## Al5LaNi2 [Immm], Zn_Ni defect, 1 in 8
PBEsol results
mean density of states in a window of roughly ±0.4 eV centred on EF: 0.345 states/eV per atom

## Ge7Si3C4 [Cm]
HISS results
mean density of states in a window of roughly ±0.4 eV centred on EF: 0.089 states/eV per atom

## Nb5Si2P [Fmmm], Sb substituting for P, 1 in 4
r²SCAN+SOC results
mean density of states in a window of roughly ±0.4 eV centred on EF: 0.496 states/eV per atom

## ZrIn2Al [I4/mmm]
TM results
mean density of states in a window of roughly ±0.4 eV centred on EF: 0.348 states/eV per atom

## SeTeU [Pnma]
SCAN+rVV10 results
mean density of states in a window of roughly ±0.4 eV centred on EF: 2.086 states/eV per atom
spin polarisation near the Fermi level: 97.13 %
maximum spin magnetic moment on a single atom: 2.244 Bohr magnetons

## In2PdZr [P4/mmm], Cd_In defect, 1 in 16
PBEsol results
mean density of states in a window of roughly ±0.4 eV centred on EF: 0.472 states/eV per atom

## Al3CoTi4 [Cm], Pt_Co defect, 1 in 5
BEEF-vdW results
mean density of states in a window of roughly ±0.4 eV centred on EF: 0.964 states/eV per atom

## GeSiC [P1], Sb substituting for Ge (site 3 of 4), 1 in 8
HISS results
remark: doubtful: the cell isn't fully relaxed
mean density of states in a window of roughly ±0.4 eV centred on EF: 0.066 states/eV per atom

## Ag2GeSnTe4 [Fmm2]
BEEF-vdW results
mean density of states in a window of roughly ±0.4 eV centred on EF: 0.200 states/eV per atom

## TaCu3Zn2 [P4/mmm], neutral Ta vacancy, 24-atom cell
vdW-DF-C09 results
mean density of states in a window of roughly ±0.4 eV centred on EF: 0.457 states/eV per atom

## ScPdIn2 [C2/m], Pb substituting for In (12-fold site), 1 in 16
r²SCAN results
mean density of states in a window of roughly ±0.4 eV centred on EF: 0.534 states/eV per atom

## CRhTa2 [R-3m], neutral V_Rh defect, 28-atom cell
r²SCAN results
mean density of states in a window of roughly ±0.4 eV centred on EF: 0.522 states/eV per atom

## Mo4V3W [P4/mmm]
PBEsol results
mean density of states in a window of roughly ±0.4 eV centred on EF: 0.630 states/eV per atom

## Al4Ni3Ru [P4/mmm], Cu_Ni defect (next to 8 Al and 6 Ni), 1 in 12
HISS results
mean density of states in a window of roughly ±0.4 eV centred on EF: 0.289 states/eV per atom

## Pt
r²SCAN+rVV10 results
mean density of states in a window of roughly ±0.4 eV centred on EF: 1.452 states/eV per atom

## CoIn6 [P4/mmm]
HSE06 results
mean density of states in a window of roughly ±0.4 eV centred on EF: 0.502 states/eV per atom